First-principles data

GAM run on monoclinic Pt2 S4 Se4 Sn1 W1 (space group #12) (remark: doubtful: it includes the strain energy of another functional's geometry) finished: energy of formation = -0.09 eV per atom
rev-vdW-DF2 run on MgRuO4Cl (space group C2/m) finished: density of states within about 0.4 eV of the Fermi level = 0.502 states/eV per atom, spin polarisation near the Fermi level = 41.94 %, largest spin moment on one atom = 0.497 μB
r2SCAN run on Pt3In2Cu (space group P-3m1), on the lattice of Pt3Ag2Cu finished: resistivity from phonons at 300 K (in the basal plane) = 11.49 μΩ cm, resistivity from phonons at 300 K (along c) = 10.59 μΩ cm, electron-phonon coupling constant λ = 0.428, electrons' mean free path at 300 K = 9.227 nm
r2SCAN run on tetragonal Al2 Ga1 N3 (space group #119), at 1.5 GPa finished: volume = 10.7 Å³ per atom
r2SCAN+D3(BJ)-ATM run on cubic Ba2 O6 Ti1 Zr1 (space group #225) finished: volume = 13.6 Å³ per atom
PBEsol run on tetragonal Nb1 Pt6 Ti1 (space group #123) finished: energy of formation = -0.71 eV per atom
LDA run on trigonal Ag2 Mg1 Si2 Y1 (space group #164) finished: energy of formation = -0.42 eV per atom
HSE06 run on cubic H6 Na1 Os1 Y1 (space group #216) finished: mean electron mass = 0.69 electron masses
LDA run on hexagonal Co1 Cr1 N2 (space group #186) finished: density of states within about 0.2 eV of the Fermi level = 0.664 states/eV per atom
PBEsol+D3 run on tetragonal Ag2 Cu1 Sb1 Se4 (space group #121) (remark: doubtful: it includes the strain energy of another functional's geometry) finished: energy of formation = -0.03 eV per atom
r2SCAN run on tetragonal Pb1 Si1 Sn2 (space group #122), -2% uniaxial strain along [110] finished: theoretical band gap = 0.00 eV
PET-OMat-S (machine-learned potential) run on tetragonal Al1 As1 Ga2 Sb2 (space group #119), -2% uniaxial strain along [110] (remark: without LO-TO splitting) finished: top optical phonon = 244 cm⁻¹
HISS run on rhombohedral Al3 Cu1 Nb1 Ta1 (space group #160), -2% uniaxial strain along [1-100] finished: volume = 14.7 Å³ per atom
HSE06 run on hexagonal Al3 In2 Ni1 Y3 (space group #189) finished: density of states within about 0.2 eV of the Fermi level = 0.244 states/eV per atom
PBEsol run on tetragonal Cu1 Lu1 Y2 (space group #123) finished: resistivity at 300 K = 54.2 μΩ cm
r2SCAN run on NaZr2BiTe2 (space group R-3m), at 4.5 GPa finished: lowest optical phonon at the zone centre (negative if imaginary) = 80.75 cm⁻¹
r2SCAN run on trigonal C2 N1 Ti3 (space group #164) finished: resistivity times mean free path, ρλ (along c) = 19.23 10⁻¹⁶ Ω m²
PBEsol run on Ni2AgAl3 (space group P4/mmm) finished: energy of formation = -0.48 eV per atom
AM05 run on orthorhombic C1 Hf2 N3 Zr2 (space group #47) finished: volume = 11.8 Å³ per atom
HSE06 run on InGaAl2P2Sb2 (space group P2), +1.2% biaxial strain in the (001) plane finished: theoretical smallest direct gap = 0.879 eV, energy relative to the unstrained cell = 2.312 meV/atom, mean in-plane stress, positive in tension = 1.181 GPa
PET-MAD-S 1.6 (machine-learned potential) run on rhombohedral Be2 Mg2 Se3 Te1 (space group #160) finished: shear modulus (Hill average) = 23.04 GPa, Young's modulus (Hill average) = 59.91 GPa, elastic constant C11 = 82.80 GPa, elastic constant C12 = 29.92 GPa, elastic constant C13 = 27.30 GPa, elastic constant C33 = 120.0 GPa
PBEsol run on SrWO4 (space group Cmc21) finished: lowest optical phonon at the zone centre (negative if imaginary) = -135.3 cm⁻¹
r2SCAN run on cubic Ba1 Ga1 Pt4 (space group #216) finished: volume = 19.3 Å³ per atom
HSE12s run on tetragonal Ag1 Au1 Sc1 (space group #107) finished: elastic constant C13 = 73.18 GPa, elastic constant C33 = 194.9 GPa, elastic constant C44 = 56.48 GPa, Poisson's ratio (Hill average) = 0.302